Calculations on Zr(NMe2)4 adsorbed on bare GaN(10-10) (non-dissociative adsorption, θ = 0.55 nm⁻²) with HSE06-D3//r²SCAN+rVV10 (remark: not checked against measurements; partly dissociated, with a bond stretched by over 18%) yield an adsorption energy (negative if bound) of -5.09 eV.
With one-shot HSE06 on r²SCAN+rVV10 orbitals and geometries, we obtain for a free-standing ZrO₂ slab (parent phase: antipolar orthorhombic Pbca, orientation: (001), cation layers: 6) (clean film indexed on a 10.1 × 5.3 × 5.1 Å cell, 1 Ge_Zr per 53 Å² surface supercell, dopants in the outer cation layer) (remark: the same calculation in r2SCAN+rVV10 missed its lab check) a segregation energy from the film's middle (negative if favorable) of -1.459 eV per Ge.
Calculations on zirconium replacing scandium paired with hydrogen in an interstitial position in bixbyite Sc₂O₃ (defect charge 0, Sc site with CN = 6, host d(Sc–O) = 2.08–2.16 Å) with r²SCAN yield a Bader charge of O (one atom 3.0 Å from the defect's centre) of -1.37 e, a Bader charge of O (mean over 3 atoms 3.2 Å from the defect's centre) of -1.37 e, a Bader charge of Sc (one atom 3.3 Å from the defect's centre) of 2.07 e, a Bader charge of Sc (one atom 3.6 Å from the defect's centre) of 2.08 e, a Bader charge of Sc (one atom 4.2 Å from the defect's centre) of 2.08 e and a Bader charge of Sc (one atom 5.1 Å from the defect's centre) of 2.08 e.
With RPBE + dilute-defect thermodynamics, we obtain for Al₆Re (space group Cmcm) (0.2 at.% Re-rich) (remark: the same calculation in r2SCAN missed its lab check on diffusion in compounds; a lower path may exist) an effective activation energy at 300 °C of diffusion by the Re interstitial, formation plus migration (along c) of 2.81 eV.
With r²SCAN+rVV10, we obtain for perovskite-phase BaZrO₃ with Ce occupying 1 of the Zr sites in 8 formula units (fully relaxed, space group R3̄) (remark: not checked against measurements) a largest displacement of O from its ideal site of 0.31 Å.
With r²SCAN+rVV10, we obtain for the reaction Co(NMe2)* + Cl* + HNMe2(g) → Co(NMe2)2* + HCl(g) at the added Co atom (originally bonded to 4 Cl) on CoCl2(10-14) with one added CoCl2 unit (1.49 nm² cell) (remark: not checked against measurements) a reaction energy of the ligand's uptake of 0.51 eV.
Calculations on calcium replacing zirconium paired with nitrogen replacing oxygen in monoclinic ZrO₂ (space group P2₁/c) (defect charge +3, O site with CN = 3, host d(O–Zr) = 2.05–2.16 Å) with r²SCAN yield a Bader charge of Zr (one atom 3.0 Å from the defect's centre) of 2.60 e, a Bader charge of O (one atom 3.2 Å from the defect's centre) of -1.34 e, a Bader charge of O (one atom 3.3 Å from the defect's centre, the lower in value of 2 sorts there) of -1.33 e, a Bader charge of O (one atom 3.3 Å from the defect's centre, the higher in value of 2 sorts there) of -1.27 e, a Bader charge of O (one atom 3.4 Å from the defect's centre) of -1.32 e and a Bader charge of Zr (one atom 3.5 Å from the defect's centre) of 2.61 e.
With LAK on r²SCAN geometries, we obtain for InP (space group F-43m) doped with 6.1×10²⁰ cm⁻³ Ga occupying 3.12% of the In sublattice (neutral dopants in a periodic supercell, lattice constants fixed at the undoped r2SCAN+rVV10 values, without SOC) (remark: not checked against measurements) a number of free carriers per dopant in the host's bands of 0.00.